CrMnFe14 in Cmmm | r²SCAN | average Bader volume of Cr: 11.5 Å3 | average Bader volume of Mn: 11.5 Å3 | average Bader volume of Fe: 12.0 Å3
SrCa8Bi6 in R-3 | r²SCAN+rVV10 | average Bader volume of Sr: 22.1 Å3 | average Bader volume of Ca: 17.1 Å3 | average Bader volume of Bi: 63.4 Å3
La6RuGe2 in P-62m | r²SCAN | average Bader volume of La: 26.2 Å3 | average Bader volume of Ru: 31.7 Å3 | average Bader volume of Ge: 33.9 Å3
ordered RbBr0.4Cl0.6 in C2/m | r²SCAN+rVV10 | average Bader volume of Rb: 29.3 Å3 | average Bader volume of Br: 49.4 Å3 | average Bader volume of Cl: 39.6 Å3